* Ge2Te3I4 [P-3m1]: r2SCAN+D4 m*_DOS,e 0.42 mₑ, minimum CB to CB+1 separation ΔE_min around the CBM 0.29 eV, m*e along the lightest axis 0.16 mₑ, splitting between the lowest and next conduction bands at the conduction band minimum 0.42 eV, valence-band DOS effective mass 4.39 mₑ, smallest separation ΔE_min to the next band for near-edge hole states 0.39 eV
* ScRh3Ir2 [P-3m1]: DFT (r2SCAN) mean absorption cross section per unit volume of a small sphere in water at wavelengths from 700 to 1350 nm 2.2 μm² per μm³, mean absorption cross section per unit volume of a small sphere in water at wavelengths from 400 to 700 nm 11.5 μm² per μm³
* Cs2BaO2 [Pbcn]: r2SCAN+rVV10 with independent particles and HSE06's gap, at 589 nm optical birefringence at λ = 589 nm (provided ħω is below the direct bandgap) 0.017, n at 589 nm (for ħω < direct Eg) 1.97
* cubic K2Sn2O3: an independent-particle absorption spectrum (r2SCAN+rVV10, shifted to HSE06's gap) high-frequency dielectric constant ε∞ in the independent-particle approximation 4.71, IPA birefringence Δn(0) in the static limit 0.000, static refractive index in the independent-particle approximation 2.17, spread in the absorption edge across light polarizations 0.00 eV, computed absorption onset relative to the band gap 0.05 eV
* KNa3(SO4)2 [P-3]: DFT (r2SCAN) high-frequency dielectric constant ε∞ 2.25, lowest optical phonon frequency 74 1/cm, highest phonon frequency at Γ with the non-analytical term correction 1253 1/cm, polar coupling factor 1/ε(∞) − 1/ε(0) 0.282
* YCuOS [Cmme]: r2SCAN+D4 volume per atom 16.0 Å³ per atom
* CsH [Cmcm]: the Bethe-Salpeter equation (on r2SCAN's bands) S1 exciton binding energy (BSE) 0.527 eV, energy of the first bright exciton relative to the lowest singlet exciton 24 meV, total oscillator strength of the lowest bright exciton 1.49 per nm³, polarization-maximized oscillator strength of the lowest bright excitonic transition 4.5 per nm³, exciton singlet–triplet splitting 218.4 meV
* Ba3TlN [Pnma]: DFT (r2SCAN) ρ_calc 6.00 g/cm^3, decomposition energy (negative if stable) 35 meV atom⁻¹, energy of cohesion 3.13 eV/atom, density of states at the Fermi energy 0.37 per eV per atom
* Ca5ZnTi6O18 [P3]: hybrid DFT (HSE06) computed Eg 4.49 eV
* Na3As [Fm-3m]: r2SCAN+rVV10 ΔHf -0.51 eV/atom [experimental value: Na3As (P63/mmc): formation enthalpy -205 kJ/mol (single crystal, 298.15 K)]
* Rh3Te4 [C2/m]: r2SCAN+rVV10 volume per atom 21.9 Å³ per atom
* ScRuSb [Pnma]: DFT (PBE) ΔHf -0.66 eV/atom